Simulation summary

| Compound | Space group | Method | Result |
|---|---|---|---|
| triclinic Gd2W2O9 | P-1 | r²SCAN | RMS atomic displacement (Gd, a axis, 298 K) 0.069 Å; √⟨u_b²⟩ of Gd at 298 K 0.077 Å; rms vibrational amplitude of gadolinium in the c direction at 298 K 0.075 Å; RMS atomic displacement (W, a axis, 298 K) 0.060 Å; √⟨u_b²⟩ of W at 298 K 0.059 Å; rms vibrational amplitude of tungsten in the c direction at 298 K 0.062 Å |
| orthorhombic CuGaS2 | Pmn21 | r²SCAN | RMS atomic displacement (S, a axis, 298 K) 0.095 Å; √⟨u_b²⟩ of S at 298 K 0.090 Å; rms vibrational amplitude of sulfur in the c direction at 298 K 0.092 Å |
| monoclinic LaAs2P3 | P21/m | r²SCAN | RMS atomic displacement (La, a axis, 298 K) 0.119 Å; √⟨u_b²⟩ of La at 298 K 0.098 Å; rms vibrational amplitude of lanthanum in the c direction at 298 K 0.086 Å; RMS atomic displacement (As, a axis, 298 K) 0.116 Å; √⟨u_b²⟩ of As at 298 K 0.109 Å; rms vibrational amplitude of arsenic in the c direction at 298 K 0.106 Å |
| tetragonal CaZnGe2N4 | I-4 | r²SCAN | rms vibrational amplitude of calcium in the c direction at 298 K 0.140 Å; rms displacement of Ca perpendicular to c at 298 K 0.072 Å; rms vibrational amplitude of zinc in the c direction at 298 K 0.087 Å; rms displacement of Zn perpendicular to c at 298 K 0.084 Å; rms vibrational amplitude of germanium in the c direction at 298 K 0.067 Å; rms displacement of Ge perpendicular to c at 298 K 0.062 Å |
| RbNa(NH2)2 | Pnma | r2SCAN+rVV10 | RMS atomic displacement (Rb, a axis, 298 K) 0.155 Å; √⟨u_b²⟩ of Rb at 298 K 0.153 Å; rms vibrational amplitude of rubidium in the c direction at 298 K 0.168 Å; RMS atomic displacement (Na, a axis, 298 K) 0.150 Å; √⟨u_b²⟩ of Na at 298 K 0.147 Å; rms vibrational amplitude of sodium in the c direction at 298 K 0.136 Å |
| NiU2O6 | P321 | r2SCAN+U | rms vibrational amplitude of nickel in the c direction at 298 K 0.078 Å; rms displacement of Ni perpendicular to c at 298 K 0.069 Å; rms vibrational amplitude of uranium in the c direction at 298 K 0.057 Å; rms displacement of U perpendicular to c at 298 K 0.062 Å; rms vibrational amplitude of oxygen in the c direction at 298 K 0.089 Å; rms displacement of O perpendicular to c at 298 K 0.087 Å |
| rhombohedral CrHf3Se8 | R-3m | r2SCAN+rVV10 | rms vibrational amplitude of chromium in the c direction at 298 K 0.121 Å; rms displacement of Cr perpendicular to c at 298 K 0.095 Å; rms vibrational amplitude of hafnium in the c direction at 298 K 0.135 Å; rms displacement of Hf perpendicular to c at 298 K 0.091 Å; rms vibrational amplitude of selenium in the c direction at 298 K 0.116 Å; rms displacement of Se perpendicular to c at 298 K 0.099 Å |
| hexagonal Mg2ZnBN3 | P63/mmc | r²SCAN | rms vibrational amplitude of magnesium in the c direction at 298 K 0.074 Å; rms displacement of Mg perpendicular to c at 298 K 0.084 Å; rms vibrational amplitude of zinc in the c direction at 298 K 0.089 Å; rms displacement of Zn perpendicular to c at 298 K 0.079 Å; rms vibrational amplitude of boron in the c direction at 298 K 0.079 Å; rms displacement of B perpendicular to c at 298 K 0.083 Å |
| monoclinic Sr2Mg(BO3)2 | C2/m | r²SCAN | RMS atomic displacement (Sr, a axis, 298 K) 0.070 Å; √⟨u_b²⟩ of Sr at 298 K 0.079 Å; rms vibrational amplitude of strontium in the c direction at 298 K 0.090 Å; RMS atomic displacement (Mg, a axis, 298 K) 0.077 Å; √⟨u_b²⟩ of Mg at 298 K 0.068 Å; rms vibrational amplitude of magnesium in the c direction at 298 K 0.078 Å |
| tetragonal ordered CuIn0.5Ga0.5Te2 | I-42m | r2SCAN+rVV10 | rms vibrational amplitude of copper in the c direction at 298 K 0.135 Å; rms displacement of Cu perpendicular to c at 298 K 0.129 Å; rms vibrational amplitude of indium in the c direction at 298 K 0.118 Å; rms displacement of In perpendicular to c at 298 K 0.115 Å; rms vibrational amplitude of gallium in the c direction at 298 K 0.107 Å; rms displacement of Ga perpendicular to c at 298 K 0.111 Å |
| AgCrTeO6 | Cc | r²SCAN | RMS atomic displacement (Ag, a axis, 298 K) 0.078 Å; √⟨u_b²⟩ of Ag at 298 K 0.085 Å; rms vibrational amplitude of silver in the c direction at 298 K 0.081 Å; RMS atomic displacement (Cr, a axis, 298 K) 0.065 Å; √⟨u_b²⟩ of Cr at 298 K 0.065 Å; rms vibrational amplitude of chromium in the c direction at 298 K 0.084 Å |
| rhombohedral TlSbTe2 | R-3m | r2SCAN+rVV10 | rms vibrational amplitude of thallium in the c direction at 298 K 0.145 Å; rms displacement of Tl perpendicular to c at 298 K 0.150 Å; rms vibrational amplitude of antimony in the c direction at 298 K 0.137 Å; rms displacement of Sb perpendicular to c at 298 K 0.125 Å; rms vibrational amplitude of tellurium in the c direction at 298 K 0.113 Å; rms displacement of Te perpendicular to c at 298 K 0.102 Å |
| orthorhombic HoFeO3 | - | r2SCAN+U | RMS atomic displacement (Ho, a axis, 298 K) 0.061 Å; √⟨u_b²⟩ of Ho at 298 K 0.072 Å; rms vibrational amplitude of holmium in the c direction at 298 K 0.068 Å; RMS atomic displacement (Fe, a axis, 298 K) 0.063 Å; √⟨u_b²⟩ of Fe at 298 K 0.061 Å; rms vibrational amplitude of iron in the c direction at 298 K 0.063 Å |
| ZrMnSi | Pnma | r²SCAN | RMS atomic displacement (Zr, a axis, 298 K) 0.058 Å; √⟨u_b²⟩ of Zr at 298 K 0.061 Å; rms vibrational amplitude of zirconium in the c direction at 298 K 0.060 Å; RMS atomic displacement (Mn, a axis, 298 K) 0.068 Å; √⟨u_b²⟩ of Mn at 298 K 0.069 Å; rms vibrational amplitude of manganese in the c direction at 298 K 0.063 Å |
| monoclinic Fe2V(PO4)3 | C2/c | r2SCAN+U | RMS atomic displacement (P, a axis, 298 K) 0.079 Å; √⟨u_b²⟩ of P at 298 K 0.064 Å; rms vibrational amplitude of phosphorus in the c direction at 298 K 0.076 Å; RMS atomic displacement (O, a axis, 298 K) 0.105 Å; √⟨u_b²⟩ of O at 298 K 0.100 Å; rms vibrational amplitude of oxygen in the c direction at 298 K 0.104 Å |
| Li3SrMnN3 | R-3 | r²SCAN | rms vibrational amplitude of nitrogen in the c direction at 298 K 0.086 Å; rms displacement of N perpendicular to c at 298 K 0.078 Å |
| Y3MnO6 | Cmc21 | r2SCAN+U | RMS atomic displacement (Y, a axis, 298 K) 0.071 Å; √⟨u_b²⟩ of Y at 298 K 0.066 Å; rms vibrational amplitude of yttrium in the c direction at 298 K 0.066 Å; RMS atomic displacement (Mn, a axis, 298 K) 0.092 Å; √⟨u_b²⟩ of Mn at 298 K 0.065 Å; rms vibrational amplitude of manganese in the c direction at 298 K 0.058 Å |
| SrCo2Ge2 | I4/mmm | r²SCAN | rms vibrational amplitude of strontium in the c direction at 298 K 0.085 Å; rms displacement of Sr perpendicular to c at 298 K 0.083 Å; rms vibrational amplitude of cobalt in the c direction at 298 K 0.084 Å; rms displacement of Co perpendicular to c at 298 K 0.081 Å; rms vibrational amplitude of germanium in the c direction at 298 K 0.098 Å; rms displacement of Ge perpendicular to c at 298 K 0.075 Å |
| C6H10CdCl4N2 | P21/c | r2SCAN+rVV10 | RMS atomic displacement (N, a axis, 298 K) 0.139 Å; √⟨u_b²⟩ of N at 298 K 0.185 Å; rms vibrational amplitude of nitrogen in the c direction at 298 K 0.182 Å; RMS atomic displacement (H, a axis, 298 K) 0.191 Å; √⟨u_b²⟩ of H at 298 K 0.247 Å; rms vibrational amplitude of hydrogen in the c direction at 298 K 0.244 Å |
| monoclinic Gd2SiO5 | C2/c | r²SCAN | RMS atomic displacement (Gd, a axis, 298 K) 0.073 Å; √⟨u_b²⟩ of Gd at 298 K 0.077 Å; rms vibrational amplitude of gadolinium in the c direction at 298 K 0.068 Å; RMS atomic displacement (Si, a axis, 298 K) 0.066 Å; √⟨u_b²⟩ of Si at 298 K 0.067 Å; rms vibrational amplitude of silicon in the c direction at 298 K 0.073 Å |
| tetragonal LaPd2Ga2 | P4/nmm | r²SCAN | rms vibrational amplitude of lanthanum in the c direction at 298 K 0.108 Å; rms displacement of La perpendicular to c at 298 K 0.116 Å; rms vibrational amplitude of palladium in the c direction at 298 K 0.121 Å; rms displacement of Pd perpendicular to c at 298 K 0.127 Å; rms vibrational amplitude of gallium in the c direction at 298 K 0.119 Å; rms displacement of Ga perpendicular to c at 298 K 0.125 Å |
| orthorhombic Ba2YInO5 | Cmc21 | r²SCAN | RMS atomic displacement (In, a axis, 298 K) 0.072 Å; √⟨u_b²⟩ of In at 298 K 0.082 Å; rms vibrational amplitude of indium in the c direction at 298 K 0.089 Å; RMS atomic displacement (O, a axis, 298 K) 0.091 Å; √⟨u_b²⟩ of O at 298 K 0.087 Å; rms vibrational amplitude of oxygen in the c direction at 298 K 0.100 Å |
| AlSiCN | P3m1 | r²SCAN | rms vibrational amplitude of nitrogen in the c direction at 298 K 0.055 Å; rms displacement of N perpendicular to c at 298 K 0.057 Å |
| orthorhombic BaCoOS | Cmcm | r²SCAN | RMS atomic displacement (O, a axis, 298 K) 0.124 Å; √⟨u_b²⟩ of O at 298 K 0.110 Å; rms vibrational amplitude of oxygen in the c direction at 298 K 0.100 Å; RMS atomic displacement (S, a axis, 298 K) 0.081 Å; √⟨u_b²⟩ of S at 298 K 0.094 Å; rms vibrational amplitude of sulfur in the c direction at 298 K 0.098 Å |